Calculated properties

formula, system, functional, result
gas-phase WH3(O)Cl···AlH3 adduct formed prior to ligand exchange to WH4(O) and AlH2Cl, singlet, ωB97X-V, length of the additional W-Al bond between the two reactants 2.83 Å; order of the additional tungsten-aluminum bond between the two reacting species from Mayer analysis 0.23; length of the additional O-Al bond between the two reactants 1.90 Å; order of the additional oxygen-aluminum bond between the two reacting species from Mayer analysis 0.60; sum of Hirshfeld atomic charges Σq over the fragment from reactant 1 0.01 e
product adduct in the gas-phase ligand-exchange reaction of WHBr4 with AlH3 to give WH2Br3 and AlH2Br, doublet, ωB97X-V, length of the additional W-Al bond between the two reactants 2.89 Å; order of the additional tungsten-aluminum bond between the two reacting species from Mayer analysis 0.33; length of the additional W-H bond between the two reactants 1.77 Å; order of the additional tungsten-hydrogen bond between the two reacting species from Mayer analysis 0.57; length of the additional Br-Al bond between the two reactants 2.41 Å; order of the additional bromine-aluminum bond between the two reacting species from Mayer analysis 0.72